DFT results

DFT (PBEsol) run on (11-20)-oriented ordered In0.5Ga0.5P0.5Sb0.5 surface (P3m1, no. 156), film thickness 6.3 Å finished: mean nearest-neighbor separation = 2.490 Å, z_max − z_min of the slab's atomic positions = 5.121 Å, smallest interatomic separation = 2.343 Å
DFT (PBEsol) run on GaAlSb2 (P-4m2), (100) surface, 15.2 Å film finished: mean nearest-neighbor separation = 2.648 Å, z_max − z_min of the slab's atomic positions = 13.59 Å, smallest interatomic separation = 2.619 Å
DFT (PBEsol) run on (010)-oriented Si4 Ta1 W1 surface (Cmmm, no. 65), film thickness 4.0 Å finished: mean nearest-neighbor separation = 2.500 Å, z_max − z_min of the slab's atomic positions = 2.454 Å, smallest interatomic separation = 2.454 Å
rev-vdW-DF2 run on rhombohedral GeSe (R3m, no. 160), two-dimensional structure, 5L finished: mean nearest-neighbor separation = 2.608 Å, thickness excluding van der Waals radii = 16.16 Å, mean interlayer distance = 3.695 Å
DFT (PBE) run on (110)-oriented bct Sn surface (I4/mmm, no. 139), film thickness 5.0 Å finished: mean nearest-neighbor separation = 3.224 Å, z_max − z_min of the slab's atomic positions = 2.345 Å, smallest interatomic separation = 3.224 Å
DFT (PBEsol) run on (010)-oriented C3 Nb2 Ta1 surface (Immm, no. 71), film thickness 6.7 Å finished: mean nearest-neighbor separation = 2.149 Å, z_max − z_min of the slab's atomic positions = 4.616 Å, smallest interatomic separation = 2.072 Å
r2SCAN+D3(BJ) run on F4 Sn1 (I4/mmm, no. 139), two-dimensional structure, 3L finished: mean nearest-neighbor separation = 1.952 Å, thickness excluding van der Waals radii = 11.51 Å, mean interlayer distance = 3.875 Å
PBE+D3(BJ) run on Hf1 S1 Se1 (P3m1, no. 156), two-dimensional structure, 5L finished: mean nearest-neighbor separation = 2.580 Å, thickness excluding van der Waals radii = 26.74 Å, mean interlayer distance = 5.927 Å